rev-vdW-DF2//r2SCAN+rVV10 predicts that the reaction Si2H6(g) → SiH3* + SiH3* (dissociative adsorption; SiH3 goes to the Ga atom and SiH3 to the As atom) at a threefold atom at the trench's edge and the dimer atom that it bears (bare Ga and bare As) on clean GaAs(001)-β2(2×4) (2.55 nm² cell) (remark: not checked against measurements) has an adsorption energy before reaction (negative if bound) of -0.50 eV and an energy change on going from the separated reactants to the product of -0.93 eV.
DD-PBE0 on HSE06 geometries gives the complex formed by substitutional Ge and substitutional N (Ge_C–N_C) in diamond (carbon) (charge 0, spin 1/2, about Cs symmetry, nucleus: Ge with 1 N at 1.73 Å and 3 C at 1.77 to 1.79 Å, part of the defect, 2.69 Å from the atom with the most spin) (remark: the isotropic part lacks core polarization) an isotropic ⁷³Ge hyperfine constant of 0.86 MHz and a ⁷³Ge dipolar hyperfine constant T (A∥ = a_iso + 2T) of 0.23 MHz.
rev-vdW-DF2 gives gaseous AlC7H16N in the saturated vapor over solid Al2(C5H10N)2(Me)4 (C5H10N has SMILES [NH-]C1CCCC1) (crystallizing as discrete molecules in P41212, with Z = 4 for the primitive cell) (remark: this method missed its lab check on differences between like compounds; melting and decomposition are ignored; this method overstates metal-organics' vapor pressures, on average over tenfold; this functional's sublimation energies depend on the pseudopotentials) a mole fraction in the saturated vapor at a total pressure of 1 Torr of 3.3e-07.
r2SCAN+rVV10 predicts that the reaction Zn-O + HCl → Zn-Cl + H-O of one molecule with one Zn-O bond in amorphous Zn2SiO4 (at one 2 Å bond picked as typical, with the attacked Zn bonded to 5 O, and the leaving O to 4 Zn at angles of 87°, 119° and 126° to the bond) (remark: a learned potential made the glass; other bonds change too; the molecule falls apart with no barrier; includes a lasting rearrangement of the glass) has a zero-point energy correction to the reaction energy (relative to the free gas and the empty glass) of 0.18 eV.